Computed values

DFT-PBEsol gives InAuTi$_{6}$ in Pm$\bar{3}$, no. 200 an ω$_{ln}$ of 21.7 meV, an intrinsic London penetration depth of 80 nm, a ξ$_{clean}$ of 112 nm, a relative width of the superconducting gap distribution on the Fermi surface of 49 % and a twice the first moment of the Eliashberg function α²F(ω) of 285 meV².
r²SCAN, of the electrons alone, at long wavelengths predicts that Li5NBr2 in Immm has an index of refraction of 1.857 and an optical birefringence of 0.027.
DFT-r2SCAN gives ZnSr$_{3}$N in Pm$\bar{3}$m, no. 221 a highest magnetic moment on any atom of 0.05 μ_B, a saturation magnetisation μ_0M_s of 0.02 T and an absolute spin polarisation at the Fermi level of 9 %.
rev-vdW-DF2 predicts that Sb4Te3Se3 in Cm has a heat of formation of -0.16 eV per atom.
r²SCAN+rVV10 gives Cd$_{2}$PI in I$\bar{4}$2d, no. 122 a density of 5.03 g cm⁻³, a ΔE vs. competing phases of 9 meV per atom and a crystal binding energy relative to isolated atoms of 2.26 eV per atom.
r²SCAN+rVV10 gives AgGaTe2 in I-42d a heat of formation of -0.30 eV per atom. As measured, it has a formation enthalpy of -119.6 kJ/mol (298 K, EMF).
DFT-r2SCAN predicts that Pt$_{3}$Li$_{5}$Sb$_{4}$ in P$\bar{4}$3m, no. 215 has a heat of formation of -0.60 eV per atom.
DFT-r2SCAN gives Ti2RhH2 in I4/mmm a density of 6.57 g cm⁻³, a ΔE vs. competing phases of 31 meV per atom, a crystal binding energy relative to isolated atoms of 4.52 eV per atom and a DOS at the Fermi level of 0.58 per eV per atom.
linear response in PBEsol predicts that CdRhSb in F$\bar{4}$3m, no. 216 has an electron-phonon coupling strength of 0.70.
r²SCAN+rVV10 gives wurtzite-derived Mg2SbN3 in Cmc21 a ferroelectric switching barrier of 80.9 meV per atom.
DFT-PBEsol predicts that Th3C2N in P-3m1 has a square-wire resistivity ρ (w = 8 nm, T = 300 K) of 61.2 micro-ohm cm.
DFT-HSE06 gives Sb2O3 in Pccn a total magnetic moment per atom of 0.00 μB/atom.